Zn2PBr (space group P3m1), sheet, 1 layer by PBE+D3(BJ) -> formation energy -0.34 eV/atom
In₂GaAlO₆ (space group P6̄m2, #187), lead on the indium site (Pb_In), 1 in 6 by DFT (PBE) (remark: doubtful: the moment doesn't fit the electron count, so bands are partly filled on this k-mesh) -> net spin moment of the cell 0.694 μB, largest spin moment on one atom 0.167 μB
CaCd₃ (space group Pm3̄m, #221), neutral cadmium self-interstitial (Cdᵢ), 32-atom cell, Cd-rich by DFT (PBE) (remark: doubtful: it includes the strain energy of another functional's geometry) -> formation energy -0.79 eV
WMoTe₄ (space group P6̄m2, #187), neutral molybdenum-on-tungsten antisite defect (Mo_W), 24-atom cell, from the pure elements by rev-vdW-DF2 -> formation energy -0.63 eV
Si₃As₃N (space group P6₃/m, #176) by PBE+D3 (remark: doubtful: it includes the strain energy of another functional's geometry) -> formation energy -0.02 eV/atom
Hg2SSe (space group P3m1) by DFT (LDA) (remark: doubtful: it includes the strain energy of another functional's geometry) -> formation energy -0.20 eV/atom
NaCrSe₂ (space group R3̄m, #166), (112̄0)-oriented surface, 7.4 Å film by PBEsol+U (remark: doubtful: it includes the strain energy of another functional's geometry) -> surface energy 0.74 J/m2
Hg₅Se₂Te₃ (space group C2, #5), (100)-oriented surface, 5.1 Å film by DFT (PBE) (remark: doubtful: the cells may differ in a second way, such as a distortion that only some of them made, so their differences needn't come from the stated change) -> mean distance to the nearest neighbour 2.594 Å, distance between the film's outermost nuclei 4.150 Å
CrBr3 (space group R-3), sheet, 2 layers by rev-vdW-DF2 -> ionization energy 6.33 eV
GaAlN₂ (space group P3m1, #156), carbon on the nitrogen site (C_N) (site 3 of 6), 1 in 24 by RPBE (remark: doubtful: it includes the strain energy of another functional's geometry) -> substitution energy 4.08 eV
cobalt aluminide (space group R3̄m, #166), (101̄0)-oriented surface, 6.2 Å film by rev-vdW-DF2 (remark: doubtful: it includes the strain energy of another functional's geometry) -> surface energy 1.71 J/m2
Cd3S2Se (space group P3m1), Mn substituting for Cd (site 5 of 6), 1 in 18 by DFT (PBE) -> computed widest gap near the Fermi level 0.246 eV, computed gap between filled and empty levels 0.246 eV